First-principles data

compound, system, functional, remark, "ETS − E(DB⁰) − E(NH3, gas) [eV]"
SiO2/Si0.75Ge0.25(001) interface with the Si0.75Ge0.25 strained to Si, "Si dangling bond (backed by two Si and one Ge, a centre of the Pb family) near the interface, 0.9 Å into the Si0.75Ge0.25 from interface 1, total charge 0, reaction: Si• + NH3 → Si-NH2 + H", HISS, "one path at one site in one model; the bonds that change differ from those named; the released atom ends up bonded, not free; may include a change elsewhere in the stack; not checked against measurements", 0.93
near-interface Si dangling bond with three C neighbours in SiO2 on the polar 4H-SiC surfaces, "0.8 Å into the 4H-SiC from interface 1, the Si face, (0001), of 4H-SiC against SiO2, total charge 0, reaction: Si• + NH3 → Si-NH2 + H", LC-ωPBE, "one path at one site in one model; an end point may not be fully relaxed; more than one step, with one saddle converged; not checked against measurements", 2.64
SiO2 on a Si(110) substrate, "Si dangling bond (backed by three Si, a centre of the Pb family) near the interface, 0.9 Å into the Si from interface 1, total charge 0, reaction: Si• + NH3 → Si-NH2 + H", r2SCAN+rVV10, "one path at one site in one model; the released atom ends up bonded, not free; an end point may not be fully relaxed; more than one step, with one saddle converged; not checked against measurements", 0.73